At the r2SCAN level, Sr2PtH4 in I4/mmm shows a m_h* (harmonic average over directions) of 0.523 mₑ.

At the PBEsol level, CsNaO (cesium sodium oxide) in P4/nmm, #129 (remark: doubtful) shows a m_h* (harmonic average over directions) of 1.302 mₑ.

At the HLE16 level, Al2P2Se5S in Cm (remark: doubtful) shows a m_h* (harmonic average over directions) of 0.687 mₑ.

At the LDA level, Cd3MgS3Se in R3m, #160 shows a m_h* (harmonic average over directions) of 0.347 mₑ.

According to PBEsol, BaSrHf3Se8 in Cm (remark: doubtful) has a m_h* (harmonic average over directions) of 0.725 mₑ.

At the EV93 level, CsIF6 in R-3m, #166 (remark: doubtful) shows a m_h* (harmonic average over directions) of 7.143 mₑ.

According to PBEsol, Na4Be4As3P in I4mm, #107 has a m_h* (harmonic average over directions) of 0.292 mₑ, a Hill shear modulus of 33.61 GPa, a VRH Young's modulus of 81.81 GPa, a highest zone-center phonon frequency of the computed cell of 551.2 cm^-1, an energy relative to the composition-weighted average of NaBeP and NaBeAs in their P4/nmm forms of 1.525 meV/atom and a Hill-averaged Poisson ratio of 0.217.

At the TM level, CsScSTe in R3m, #160 shows a m_h* (harmonic average over directions) of 0.364 mₑ.

According to GLLB-SC, BeSiSb2 in I-42d, #122 has a m_h* (harmonic average over directions) of 0.178 mₑ.

According to PBEsol, Sc2PbHfO6 (scandium lead hafnium oxide) in R3, #146 has a m_h* (harmonic average over directions) of 8.153 mₑ.

According to PBEsol+D3, InBPSb in R3m, #160 has a m_h* (harmonic average over directions) of 0.148 mₑ.

According to r2SCAN+D3(BJ), Sr2Ca2IBr7 in Cm, #8 has a m_h* (harmonic average over directions) of 1.229 mₑ, a highest zone-center phonon frequency of the computed cell of 215.7 cm^-1 and an energy relative to the composition-weighted average of SrCaI4 and SrCaBr4 in their P2/m forms of 3.176 meV/atom.

According to vdW-DF2, Mg3Zn3S2Se4 in Cm (remark: doubtful) has a m_h* (harmonic average over directions) of 0.393 mₑ.

At the MVS level, K2NaNbO4 (potassium sodium niobium oxide) in I-4, #82 (remark: doubtful) shows a m_h* (harmonic average over directions) of 4.591 mₑ.

According to r2SCAN, NaAlS2 (sodium aluminum sulfide) in R-3m, #166 has a m_h* (harmonic average over directions) of 0.793 mₑ.

At the r2SCAN level, AgSr2LaSe4 (silver strontium lanthanum selenide) in P2/m, #10 shows a m_h* (harmonic average over directions) of 0.605 mₑ.